DFT results

[GGA-PBEsol] MgPdGa [P-62m]: N(E) within ~0.2 eV of EF = 0.353 states/eV per atom, Hill shear modulus = 45.58 GPa, Hill-averaged Young's modulus = 118.8 GPa, second-order elastic constant C11 = 179.7 GPa, second-order elastic constant C12 = 80.51 GPa, second-order elastic constant C13 = 72.23 GPa
[GGA-PBEsol] Pd6Au2Ag [C2/m]: N(E) within ~0.2 eV of EF = 1.194 states/eV per atom, Hill shear modulus = 49.60 GPa, Hill-averaged Young's modulus = 136.7 GPa, isotropic Poisson ratio (VRH) = 0.378, longitudinal sound velocity vl (polycrystalline) = 4.289 km/s, vt (polycrystal) = 1.897 km/s
[vdW-DF-C09] IrCuZnGa [I-4m2], (100) surface, 7.6 Å film: N(E) within ~0.2 eV of EF = 0.398 states/eV per atom
[GGA-PBEsol] V3Cr3Ge2 [R32], (10-10) surface, 9.4 Å film: N(E) within ~0.2 eV of EF = 0.949 states/eV per atom
[r²SCAN] ScMo5 [C2/m], (100) surface, 14.3 Å film: N(E) within ~0.2 eV of EF = 0.847 states/eV per atom
[LDA] RuIrCo4 [Amm2], (010) surface, 6.5 Å film: N(E) within ~0.2 eV of EF = 1.481 states/eV per atom, spin polarisation of the electronic states near the Fermi level = -31.29 %, largest local magnetic moment (spin contribution) = 1.791 Bohr magnetons
[HSE] HfCoSi3 [Cmmm], (010) surface, 10.2 Å film: N(E) within ~0.2 eV of EF = 0.546 states/eV per atom
[HSE] NiGeP3 [Cc]: N(E) within ~0.2 eV of EF = 0.260 states/eV per atom
[r²SCAN] D019 WIr3 (remark: doubtful): N(E) within ~0.2 eV of EF = 0.498 states/eV per atom
[WC] TaVWSi6 [Fmm2]: N(E) within ~0.2 eV of EF = 0.304 states/eV per atom
[rev-vdW-DF2] ZrPd2Si2 [Cmc21], (010) surface, 11.2 Å film: N(E) within ~0.2 eV of EF = 0.497 states/eV per atom
[r²SCAN] LaRhGe [P63/mmc]: N(E) within ~0.2 eV of EF = 0.882 states/eV per atom
[LDA] ZrCoSi [P4/nmm], (100) surface, 16.7 Å film: N(E) within ~0.2 eV of EF = 0.802 states/eV per atom
[WC] MoRh3Zn2 [P4/mmm], (101) surface, 8.2 Å film: N(E) within ~0.2 eV of EF = 0.787 states/eV per atom
[HSE] AgAuSn [F-43m], (110) surface, 9.0 Å film (remark: doubtful): N(E) within ~0.2 eV of EF = 0.244 states/eV per atom
[HISS+SOC] Ta2Ru [I4/mmm], (001) surface, 9.7 Å film: N(E) within ~0.2 eV of EF = 0.774 states/eV per atom
[HSE] Pt7Pd2 [P-31m], (0001) surface, 6.8 Å film: N(E) within ~0.2 eV of EF = 1.031 states/eV per atom
[v2-sregTM] CaIr2SiGe [I4mm], (100) surface, 6.2 Å film: N(E) within ~0.2 eV of EF = 0.610 states/eV per atom
[LDA] Ti2Ni [I4/mmm], (101) surface, 14.2 Å film: N(E) within ~0.2 eV of EF = 1.015 states/eV per atom
[WC] RuCo4Ni [Amm2]: N(E) within ~0.2 eV of EF = 1.187 states/eV per atom, spin polarisation of the electronic states near the Fermi level = -20.31 %, largest local magnetic moment (spin contribution) = 1.717 Bohr magnetons
[TASK] WAs2 [C2/m], (010) surface, 9.9 Å film: N(E) within ~0.2 eV of EF = 0.334 states/eV per atom
[HSE] BaPd2Al5 [Immm]: N(E) within ~0.2 eV of EF = 0.276 states/eV per atom
[GGA-PBEsol] RbO2F2 [C2/m], (100) surface, 10.0 Å film: N(E) within ~0.2 eV of EF = 0.562 states/eV per atom
[PBEsol+U+SOC] Gd2AgZn [P4/mmm], (110) surface, 7.6 Å film: N(E) within ~0.2 eV of EF = 1.022 states/eV per atom, largest local magnetic moment (spin contribution) = 7.034 Bohr magnetons, magnitude of the largest atomic orbital magnetic moment = 0.011 Bohr magnetons
[r²SCAN+rVV10] WCr5 [C2/m], (100) surface, 8.6 Å film: N(E) within ~0.2 eV of EF = 0.837 states/eV per atom
[HSE] PdNi2Al3 [P4/mmm], (110) surface, 6.2 Å film: N(E) within ~0.2 eV of EF = 0.351 states/eV per atom
[GGA-PBEsol] CaLa4Au5 [P4/mmm], (110) surface, 10.4 Å film: N(E) within ~0.2 eV of EF = 0.841 states/eV per atom
[HSE] Ag4Cu3 [C2/m], (001) surface, 22.6 Å film: N(E) within ~0.2 eV of EF = 0.232 states/eV per atom
[HSE] Ni2CuAl5 [R3m]: N(E) within ~0.2 eV of EF = 0.273 states/eV per atom
[HSE] V7Sn [I4/mmm], (100) surface, 8.5 Å film: N(E) within ~0.2 eV of EF = 0.815 states/eV per atom
[HSE] BaPd2Au [R-3m], (10-10) surface, 6.7 Å film: N(E) within ~0.2 eV of EF = 0.263 states/eV per atom
[HSE] Nb4V2C3 [P31m]: N(E) within ~0.2 eV of EF = 0.281 states/eV per atom